Within r2SCAN+rVV10 on rescaled PBEsol geometries, the [-111] step on the (211) surface of Mo (Im-3m) (unreconstructed, one layer high) (remark: this method missed its lab check; depends on the convention for the terraces' area, here their perpendicular projection) is found to have a line energy of an isolated step (extrapolated from terraces 6.6 to 15.5 Å wide) of 78.6 meV/Å. Within RPBE on rescaled PBEsol geometries, the [001] step on the (110) surface of RuAl (Pm-3m) (unreconstructed, one layer high) (remark: the same calculation in r2SCAN+rVV10 missed its lab check) is found to have a line energy of an isolated step (extrapolated from terraces 6.3 to 14.7 Å wide) of -90.2 meV/Å.